DFT results

Formula, Space group, System, measured, Functional, Remark, Result
zinc-blende ZnSe, F-43m, "ruthenium dopant on a zinc site, 1/16 substitution", undoped ZnSe (F-43m): band gap = 2.71 eV (direct), r2SCAN, -, theoretical largest energy gap near the Fermi level 0.833 eV; theoretical gap between the highest occupied and lowest unoccupied levels 0.000 eV
Ba6Ni5O15, R32, "aluminum dopant on a nickel site (site 3 of 3), 1/5 substitution", -, PBEsol, -, total spin moment per cell 2.997 μB; maximum spin magnetic moment on a single atom 1.696 μB
Zr3TiTe8, R-3m, "sheet, 1 layer", -, LDA, -, theoretical bandgap energy 0.00 eV
KAgSe, P4/nmm, "(100) surface, slab thickness = 8.9 Å", -, HSE06, -, ionization potential (IP) 3.99 eV
Ta2W4Mo, Cm, "(010) surface, slab thickness = 6.7 Å", -, r2SCAN, -, work function Φ 4.79 eV
HfAuIn, P-6m2, "germanium dopant on an indium site, 1/12 substitution", -, r2SCAN, -, ΔE_sub -0.17 eV
BaYB12, Fm-3m, -, -, r2SCAN, -, cell parameter a 8.346 Å
Fr2AgAuCl6, I4/mmm, -, -, PBEsol, -, lowest optical phonon frequency at Γ (imaginary shown as negative) 32.41 cm-1
Sc6PtCu5, Cmmm, -, -, PET-OMat-S (machine-learned potential), -, lowest optical phonon frequency at Γ (imaginary shown as negative) 45.57 cm-1
YCuSe2, P3m1, -, -, r²SCAN-L, doubtful: it includes the strain energy of another functional's geometry, formation energy -1.34 eV/atom
MgRhZn, I4mm, "silver dopant on a magnesium site, 1/9 substitution", -, r²SCAN+SOC, doubtful, ΔE_sub 0.70 eV
θ-TaN, -, "(11-20) surface, slab thickness = 5.9 Å", -, optB88-vdW, doubtful: it includes the strain energy of another functional's geometry, E_surf 3.36 J m⁻²
Rh4NiZn, -, "(100)-oriented film, thickness ≈ 13 Å, indices referred to the ordered cell", -, HSE06, -, work function Φ 4.85 eV
Ti6Pt7Al16, Fm-3m, "gold dopant on a platinum site (site 1 of 2), 1/7 substitution", -, r2SCAN, -, DOS near EF (about ±0.4 eV) 0.294 states/eV per atom
PdTeI2, -, "sulfur dopant on an iodine site (2-fold site) in a sheet, 6.25% S substitution", -, r2SCAN, -, thickness excluding van der Waals radii 7.409 Å; average nearest-neighbor distance at the 2-coordinate dopant site 2.503 Å; per-atom area change ΔA/A0 -0.841 %
K2OsO2Cl4, I4/mmm, "Te substituting for Cl, 1 in 16", -, r²SCAN+D3(BJ), -, ΔE_sub 2.57 eV